Crystal  Case  Functional  Remark  Initial-state Ge 2p BE shift vs. the perfect crystal (avg. of 2 atoms, 2.8 Å from defect center) [eV]  Initial-state Ge 2p BE shift vs. the perfect crystal (avg. of 4 atoms, 2.9 Å from defect center) [eV]  Initial-state Ge 2p core-level binding-energy shift relative to the perfect crystal, averaged over 4 atoms 4.2 Å from the defect center (3rd highest value among 3 site types at that distance) [eV]  Initial-state Ge 2p BE shift vs. pristine bulk (2-atom average, 4.2 Å from defect center, 2nd highest value of 3 site types there) [eV]  Initial-state Ge 2p core-level binding energy shift relative to pristine bulk, averaged over 3 atoms at 4.2 Å from the defect center (highest value among 3 inequivalent site types at that distance) [eV]  Initial-state Ge 2p core-level binding energy shift relative to the pristine crystal, averaged over 2 atoms at 4.9 Å from the defect center (lower value of 2 inequivalent site types at that distance) [eV]
diamond-cubic Ge  vacancy–indium complex (VGe–InGe), at the measured lattice, charge -1  r²SCAN  such values missed their lab check; the ground state's spin is unsure; one k-point can split like atoms by about 0.3 eV  -0.65  -0.26  -0.42  -0.36  -0.28  -0.21